Calculated properties

## CuAl3P2Se2 in P-4m2, +2% biaxial strain in the (001) plane
DFT (r2SCAN) results
strain energy per atom: 5.760 meV per atom
mean in-plane normal stress in the tension-positive convention: 2.153 GPa

## ZnTeO4 in P2/c, +3.6% biaxial strain in the (010) plane, other dimensions held
MACE-MPA-0 (machine-learned potential) results
strain energy per atom: 26.48 meV per atom
mean in-plane normal stress in the tension-positive convention: 9.123 GPa

## TaNiGa in F-43m, +2% biaxial strain in the (001) plane, other dimensions held
DFT (r2SCAN) results
strain energy per atom: 15.56 meV per atom
mean in-plane normal stress in the tension-positive convention: 7.702 GPa

## LuAgSSe in R-3m, -3% biaxial strain in the (11-20) plane
DFT (r2SCAN) results
strain energy per atom: 8.476 meV per atom
mean in-plane normal stress in the tension-positive convention: -2.073 GPa

## Li2CaMgBr4Cl2 in P1, +2% uniaxial strain along [010], other dimensions held
DFT (r2SCAN) results
strain energy per atom: 1.442 meV per atom
axial stress under uniaxial loading (tensile positive): 0.920 GPa

## zinc germanium phosphide (ZnGeP2) in P-4m2, +2% biaxial strain in the (001) plane
DFT (LDA) results
strain energy per atom: 6.342 meV per atom
mean in-plane normal stress in the tension-positive convention: 2.575 GPa

## K2AgSb in Cmcm, -1.5% uniaxial strain along [100]
vdW-DF3-opt1 results
strain energy per atom: 1.039 meV per atom
axial stress under uniaxial loading (tensile positive): -0.627 GPa

## Be2SeTe in I-42d, +0.75% biaxial strain in the (100) plane
DFT (r2SCAN) results
strain energy per atom: 0.868 meV per atom
mean in-plane normal stress in the tension-positive convention: 0.924 GPa

## KLuSe2 in P-3m1, -2% biaxial strain in the (10-10) plane
r2SCAN+D3(BJ)-ATM+SOC results
strain energy per atom: 6.512 meV per atom
mean in-plane normal stress in the tension-positive convention: -1.935 GPa

## CsY2TlSe4 in P-6m2, -1% uniaxial strain along [0001]
DFT (r2SCAN) results
strain energy per atom: 0.614 meV per atom
axial stress under uniaxial loading (tensile positive): -0.635 GPa

## MgZnO2 in P4/mmm, -1.5% uniaxial strain along [110]
optB88-vdW results
strain energy per atom: 1.610 meV per atom
axial stress under uniaxial loading (tensile positive): -3.635 GPa

## MgCu4Sn in F-43m, +2% biaxial strain in the (001) plane, other dimensions held
PET-OMAD-S (machine-learned potential) results
strain energy per atom: 7.746 meV per atom
mean in-plane normal stress in the tension-positive convention: 4.164 GPa

## Cr4Ru in I4/m, -2% biaxial strain in the (001) plane
PET-OMAD-S (machine-learned potential) results
strain energy per atom: 12.48 meV per atom
mean in-plane normal stress in the tension-positive convention: -8.565 GPa

## SiO2 in C2, -2.4% biaxial strain in the (010) plane
DFT (LDA) results
strain energy per atom: 4.306 meV per atom
mean in-plane normal stress in the tension-positive convention: -2.293 GPa

## BeCdO2 in I-42d, -2% uniaxial strain along [100]
MACE-MPA-0 (machine-learned potential) results
strain energy per atom: 1.695 meV per atom
axial stress under uniaxial loading (tensile positive): -2.452 GPa

## aluminum nitride (AlN) in F-43m, -2% uniaxial strain along [110]
MEAM (force field) results
strain energy per atom: 2.765 meV per atom
axial stress under uniaxial loading (tensile positive): -4.410 GPa